[r2SCAN] TiNbPdCu (P4mm): 3d-projected electron count per Ti site in the occupied bands = 2.8, centroid of the occupied Ti 3d PDOS (EF = 0) = -1.98 eV, 4d-projected electron count per Nb site in the occupied bands = 4.4, centroid of the occupied Nb 4d PDOS (EF = 0) = -2.22 eV, 4d-projected electron count per Pd site in the occupied bands = 9.3, centroid of the occupied Pd 4d PDOS (EF = 0) = -3.78 eV
[r2SCAN] Au5Zn (C2/m): ΔHf = -0.08 eV/atom